formula, symmetry, functional, result
cubic Ni2TiIn, "Fm-3m, No. 225", r2SCAN meta-GGA, modulus of rigidity (G) 51.2 GPa; Young modulus 139 GPa; Poisson's ratio (μ) 0.36; ρ_calc 8.33 g/cm³; bulk modulus (K) 164 GPa; elastic anisotropy index Aᵁ 1.1
rhombohedral Au3Sb2, "R-3m, No. 166", r2SCAN meta-GGA, reflectivity at 450 nm 81 %; reflectivity at 550 nm 84 %; reflectivity at 633 nm 83 %; reflectivity at 650 nm 82 %
tetragonal Y5SnBi4, "I4/m, No. 87", r²SCAN+rVV10, elastic modulus c16 21.3 GPa
CsSnI3, P4/mbm, r²SCAN+rVV10, average QTAIM charge of Cs 0.85 e; average QTAIM charge of Sn 0.97 e; average QTAIM charge of I -0.61 e
YIrGe, Pnma, r2SCAN meta-GGA, interband ε2 averaged over 800–2500 nm 22
orthorhombic LaY2Pd, "Pnma, No. 62", r2SCAN meta-GGA, resistivity–mean free path product along the worst axis 60.9 ×10⁻¹⁶ Ω m²; current spin polarization 6 %
tetragonal Ta2MnRh, "P4/mmm, No. 123", r2SCAN meta-GGA, resistivity–mean free path product along the worst axis 15.8 ×10⁻¹⁶ Ω m²; current spin polarization 51 %
cubic VCrRuGe, "F-43m, No. 216", r2SCAN meta-GGA, ⟨μ_spin(V)⟩ including induced moments 0.72 μ_B; ⟨μ_spin(Cr)⟩ including induced moments 1.71 μ_B